Simulation summary

1. orthorhombic NiFeO5P in Pnma, at a temperature of 600 K: r2SCAN+U 3rd-order/2nd-order force ratio in percent for thermal displacements with classical statistics 20, percent 4-phonon contribution to τ⁻¹ of heat-carrying phonons 17, percentage contribution of tunneling to thermal conductivity 28
2. tetragonal ZnPd5Se in P4/mmm: HSE06 + SOC undoped conductivity σ divided by scattering time τ at 300 K 190 ×10¹⁸ per Ω m s, undoped conductivity σ divided by scattering time τ at 600 K 190 ×10¹⁸ per Ω m s, undoped conductivity σ divided by scattering time τ at 900 K 200 ×10¹⁸ per Ω m s